DFT results

A Ga atom (bonded to 4 O; 3.97 Å from the defect) at an O vacancy (charge +2; the missing O was bonded to 1 In, 1 Ga and 1 Zn; nearest metals Ga at 1.7 Å, Zn at 2.4 Å, In at 2.9 Å, Zn at 3.1 Å and In at 3.6 Å) in amorphous InGaZnO4 quenched at 270 K/ps was studied in LAK on r²SCAN geometries (remark: such values missed their lab check; a learned potential made the glass; the structure isn't a minimum in HSE06), where its quadrupole coupling C_Q of ⁷¹Ga equals 16.9 MHz.